adsorbed SiH(CH3)3 on Mo(110) (cyclopentadienyl precoverage 2.3 nm⁻²), supercell area of 1.75 nm²; rev-vdW-DF2 (remark: an adsorbed state may be short-lived); shortest H-Mo distance (adsorbate H, surface Mo) 2.02 angstrom; largest C-Si bond length inside the adsorbate 1.88 angstrom; Si–H bond length in the adsorbate 1.55 angstrom
monoclinic HfO2 (P21/c), S on O's site next to Sn on Hf's site, charge -1, spin 1/2, on the O site with 3 Hf at a mean 2.08 Å, about C1 symmetry, nucleus: O with 3 Hf at 2.09 to 2.24 Å and 1 Sn at 2.13 Å, 2.13 Å from the atom with the most spin; HSE06 (remark: this charge is never the stable one); ¹⁷O Fermi contact term -86.7 MHz; A_dip(¹⁷O) (A∥ = A_iso + 2A_dip) -8.99 MHz; nuclear quadrupole coupling constant of ¹⁷O -1.99 MHz; quadrupolar asymmetry parameter ηQ 0.24; net unpaired spin inside the atomic Voronoi polyhedron 0.070 electrons; integrated s spin density inside the atomic PAW sphere 0.009 electrons
gas-phase abstraction Rh(acac)(cod) + CH3 → Rh(CH3C(O)CHC(CH2)O)(cod) + CH4, acac: acetylacetonate, cod: 1,5-cyclooctadiene; PBE0-D3(BJ)//ωB97X-D3(BJ) (remark: the same calculation in ωB97M-V missed its lab check on activation energies); enthalpy barrier at 298 K with respect to the free reactants on the doublet potential energy surface 23.7 kJ/mol
ScF3(100) surface at its five-coordinated site, ligand transfer F* + HBr → Br* + HF, which hands Br to a top Sc atom (originally bonded to 5 F), 1.62 nm² supercell; HSE06-D3(BJ)//r2SCAN+rVV10 (remark: r2SCAN+rVV10 missed its lab check on barriers; a higher saddle may lie on the way; a lower path may exist; a more strongly bound state lies off this path; the saddle covers only a later part of the step; the saddle may be that of another motion); overall activation barrier including product desorption (maximum energy increase from any state to a subsequent one) 0.89 eV